Computed values

| crystal | space group | method | result |
|---|---|---|---|
| I4MgMn | #12 | HSE06 | calculated band gap 3.62 eV |
| Ni2ScZn | #139 | r2SCAN | formation energy -0.40 eV per atom |
| As2CuK4Na | #194 | r2SCAN+rVV10 | mean Bader charge (K) 0.71 e; mean Bader charge (Na) 0.80 e; mean Bader charge (Cu) -0.42 e; mean Bader charge (As) -1.62 e |
| PuRb2Te4Th | #10 | r2SCAN+rVV10 | volume 38.7 Å³ per atom |
| škáchaite (C2CaCoO6) | - | r2SCAN+U | gap slope with pressure -6.2 meV/GPa; calculated gap slope with log volume 0.61 eV; log moment slope with log volume 0.02; hydrostatic bulk modulus 99.7 GPa |
| Y9Mg5Ni4 | P4/mmm | r2SCAN | elastic constant (C11) 70.6 GPa; elastic constant (C12) 43.7 GPa; elastic constant (C13) 43.1 GPa; elastic constant (C33) 86.0 GPa; elastic constant (C44) 33.4 GPa; elastic constant (C66) 23.2 GPa |
| ordered Sr0.25Ca0.75MgSi2O6 | #3 | r2SCAN | nearest neighbours (Si–O) 1.59 Å; nearest neighbours (Mg–O) 2.04 Å; nearest neighbours (Ca–O) 2.34 Å; nearest neighbours (Sr–O) 2.46 Å |
| O7PuTa2 | #12 | r2SCAN+U | energy above hull 0.0 meV/atom; density 9.86 g/cm³ |
| Pb3As2Te6 | R-3m | HSE06 | calculated least direct gap 0.58 eV; calculated band gap with spin-orbit coupling 0.16 eV; calculated least direct gap with spin-orbit coupling 0.16 eV |
| FeLiN | #62 | r2SCAN | mean Bader charge (Li) 0.87 e; mean Bader charge (Fe) 0.82 e; mean Bader charge (N) -1.69 e |
| Al9Ba2Ir3 | #63 | r2SCAN | states at Fermi level with spin-orbit coupling 0.27 per eV per atom |
| Ni2P2Sc | #129 | r2SCAN | states at the Fermi level 0.34 per eV per atom |
| O4TaTi | #7 | r2SCAN+U | bulk over shear modulus 2.55; longitudinal sound speed 6.61 km/s; transverse sound speed 3.36 km/s; mean sound speed 3.76 km/s; Debye temperature 499 K; minimum lattice thermal conductivity 1.5 W/(m K) |
| In2PdSr3 | #62 | r2SCAN | plasma frequency 2.37 eV; rms Fermi velocity 3.12 ×10⁵ m/s; resistivity times mean free path 29.8 ×10⁻¹⁶ Ω m²; lowest plasma frequency 1.49 eV; highest plasma frequency 3.46 eV; resistivity times mean free path along best axis 15.1 ×10⁻¹⁶ Ω m² |
| C3Cr4Ge3Hf2 | #15 | r2SCAN | resistivity times mean free path along worst axis 35.9 ×10⁻¹⁶ Ω m² |
| MgZnMn2O6 | R3 | r2SCAN+U | electron mass (in the ab plane) 3.7 m_e; electron mass (along c) 2.6 m_e |